Calculated properties

Task: estimate the r²SCAN+rVV10//rev-vdW-DF2 result for the reaction MoH2Cp2(g) + 2 SiH3N(CH3)2(g) → MoSi2(s) + 2 CpH(g) + 2 CH3NCH2(g) + 4 H2(g) (remark: this method missed its lab check, putting depositions too far uphill).
Answer: ZPE-uncorrected reaction energy (electronic energies only) 1.78 eV, thermodynamic driving force as ΔG of reaction at 200 °C, each gas at 1 bar -1.70 eV, thermodynamic driving force as ΔG of reaction at 300 °C, each gas at 1 bar -2.35 eV and thermodynamic driving force as ΔG of reaction at 400 °C, each gas at 1 bar -2.99 eV